DFT results

formula	symmetry	functional	result
ZrNBr	Pmmn	r2SCAN+rVV10	min. optical phonon freq. 54 cm⁻¹; top of the phonon spectrum at Γ with the LO–TO correction applied 707 cm⁻¹
orthorhombic B3 O6 Y1	Pca2_1	r2SCAN+rVV10	min. optical phonon freq. 59 cm⁻¹; top of the phonon spectrum at Γ with the LO–TO correction applied 1337 cm⁻¹; total width Δω of the hyperbolic spectral ranges 662 cm⁻¹; wavenumber of the lowest infrared-active vibration 113 cm⁻¹